Simulation summary

ordered In0.5Ga0.5As, As PKA, CuAu-ordered ZB, knock-on atom with 2 Ga and 2 In neighbours, 144-atom box at 0 K, recoil direction [1 -0.47 -0.69], 56° off the nearest bond, undeflected path passing 1.2 Å from the In atom 4.8 Å ahead, single 13.1 eV recoil run by HSE06 on r²SCAN geometries (remark: not checked against measurements) -> trajectory maximum of E_pot − E_pot(perfect crystal) 10.49 eV
BN (F-43m, No. 216), B PKA, one simulation of a primary knock-on atom with 4 bonds to nitrogen, 0 K cell of 184 atoms, launched with 39.1 eV roughly 3° off [111] and 3° from head-on toward a bonded neighbor, launch line passing 0.1 Å from the nitrogen atom 1.6 Å ahead by r²SCAN molecular dynamics -> PE at 23.12 fs, referenced to the perfect lattice 24.57 eV, PE at 35.03 fs, referenced to the perfect lattice 29.48 eV, PE at 51.66 fs, referenced to the perfect lattice 25.23 eV, PE at 78.57 fs, referenced to the perfect lattice 24.94 eV, PE at 114.45 fs, referenced to the perfect lattice 22.61 eV
GaP (F-43m, No. 216), Ga PKA, one simulation of a primary knock-on atom with 4 bonds to phosphorus, 0 K cell of 144 atoms, launched with 9.95 eV roughly 3° off [-1-1-1] and 68° from head-on toward a bonded neighbor, launch line passing 2.1 Å from the phosphorus atom 4.0 Å ahead by HSE06 on r²SCAN geometries (remark: not checked against measurements) -> trajectory maximum of E_pot − E_pot(perfect crystal) 9.02 eV
InP (F-43m, No. 216), P PKA, 144-atom simulation box at 0 K, one trajectory at recoil energy 15.7 eV, 4 bonded In neighbours, knock-on along [0.17 -1 0.01] at 48° to the direction towards one of them, In atom 4.6 Å forward along the recoil axis and 1.7 Å off it by r2SCAN meta-GGA (remark: not checked against measurements) -> trajectory maximum of E_pot − E_pot(perfect crystal) 12.63 eV
Sb2Te3, recoiling Te atom, tetradymite structure, bonded to 3 Sb, 140-atom cell at 0 K, at r2SCAN+rVV10's lattice, kicked about 3° off the line of one of its bonds, away from that neighbour, 86° from pointing at a bonded neighbour, 122° from the c axis, on a line that passes 1.2 Å from the Te atom 3.7 Å ahead, one trajectory after a recoil of 11.9 eV by r²SCAN molecular dynamics -> PE at 78.66 fs, referenced to the perfect lattice 4.75 eV, PE at 121.04 fs, referenced to the perfect lattice 6.85 eV, PE at 180.47 fs, referenced to the perfect lattice 8.57 eV, PE at 262.97 fs, referenced to the perfect lattice 8.05 eV, PE at 397.97 fs, referenced to the perfect lattice 6.90 eV, PE at 592.97 fs, referenced to the perfect lattice 6.38 eV
SiC (P63mc), recoiling C atom, 4H polytype, on one of the polytype's inequivalent sites, bonded to 4 Si, 192-atom cell at 0 K, kicked about 3° off [10-10], 59° from pointing at a bonded neighbour, on a line that passes 0.7 Å from the Si atom 3.5 Å ahead, one trajectory after a recoil of 32.6 eV by r2SCAN meta-GGA (remark: not checked against measurements) -> trajectory maximum of E_pot − E_pot(perfect crystal) 26.20 eV
WS2, recoiling S atom, 2H polytype, bonded to 3 W, 150-atom cell at 0 K, at r2SCAN+rVV10's lattice, kicked along [-1 0.24 0.76 0.03], 38° from pointing at a bonded neighbour, on a line that passes 0.9 Å from the S atom 3.0 Å ahead, one trajectory after a recoil of 20.6 eV by r²SCAN molecular dynamics -> PE at 39.47 fs, referenced to the perfect lattice 10.49 eV, PE at 61.55 fs, referenced to the perfect lattice 16.34 eV, PE at 90.28 fs, referenced to the perfect lattice 13.61 eV, PE at 133.09 fs, referenced to the perfect lattice 13.95 eV, PE at 199.65 fs, referenced to the perfect lattice 14.05 eV, PE at 295.62 fs, referenced to the perfect lattice 12.16 eV
GaN (P63mc, No. 186), N PKA, wurtzite, coordinated by 4 Ga, 192-atom supercell at 0 K, recoil direction about 3° from [11-20] and 38° from the direction to a bonded neighbor, impact parameter 0.2 Å with the N atom 3.2 Å ahead, single trajectory at a recoil energy of 15.7 eV by r²SCAN molecular dynamics -> PE at 2.29 fs, referenced to the perfect lattice 1.10 eV, PE at 3.83 fs, referenced to the perfect lattice 3.03 eV, PE at 5.4 fs, referenced to the perfect lattice 5.44 eV, PE at 7.96 fs, referenced to the perfect lattice 6.97 eV, PE at 12.02 fs, referenced to the perfect lattice 6.08 eV, PE at 17.34 fs, referenced to the perfect lattice 9.06 eV
InGaZnO4, O PKA, layered, Ga/Zn-ordered structure, axes b < a < c, bonded to 3 In and 1 Zn, 182-atom cell at 0 K, kicked along [-0.12 -1 0.98], 48° from pointing at a bonded neighbour, on a line that passes 0.6 Å from the Ga atom 4.5 Å ahead, one trajectory after a recoil of 15.7 eV by HSE06 on r²SCAN geometries (remark: not checked against measurements; may be off, as a trajectory didn't conserve energy well) -> trajectory maximum of E_pot − E_pot(perfect crystal) 12.42 eV
MoS2, S PKA, 2H stacking, PKA with 3 bonded Mo, 150-atom cell, 0 K, lattice from r2SCAN+rVV10, launched along [0.8 -1 0.2 -0.14] (60° from a bonded neighbour), path 1.4 Å from the S atom 2.8 Å in front, one trajectory with 13.1 eV recoil energy by PBEsol on r²SCAN geometries (remark: not checked against measurements) -> trajectory maximum of E_pot − E_pot(perfect crystal) 9.72 eV
GaSb (F-43m), recoiling Sb atom, bonded to 4 Ga, 144-atom cell at 0 K, kicked along [-0.08 -1 -0.75], 33° from pointing at a bonded neighbour, on a line that passes 0.7 Å from the Sb atom 4.3 Å ahead, one trajectory after a recoil of 17.2 eV by r²SCAN molecular dynamics -> PE at 862.58 fs, referenced to the perfect lattice 9.48 eV
WSe2, recoiling W atom, 2H polytype, bonded to 6 Se, 150-atom cell at 0 K, at r2SCAN+rVV10's lattice, kicked along [-1 0.52 0.48 0.11], 36° from pointing at a bonded neighbour, on a line that passes 0.9 Å from the W atom 3.2 Å ahead, one trajectory after a recoil of 51.4 eV by r²SCAN molecular dynamics -> PE at 1058.43 fs, referenced to the perfect lattice 21.05 eV
Si2N2O, N PKA, sinoite (c < b < a), bonded to 3 Si, 200-atom model, 0 K, kick ~3° from a bond line, into that neighbour, 3° from aiming at a bonded neighbour, 167° off c, trajectory line 0.1 Å from the Si atom 1.7 Å ahead, 74 eV knock-on, one trajectory by PBEsol on r²SCAN geometries (remark: not checked against measurements) -> trajectory maximum of E_pot − E_pot(perfect crystal) 51.41 eV
AlSb (F-43m), recoiling Sb atom, bonded to 4 Al, 144-atom cell at 0 K, kicked along [-0.2 -1 -0.57], 29° from pointing at a bonded neighbour, on a line that passes 1.3 Å from the Al atom 2.3 Å ahead, one trajectory after a recoil of 17.2 eV by r2SCAN meta-GGA (remark: not checked against measurements) -> trajectory maximum of E_pot − E_pot(perfect crystal) 14.46 eV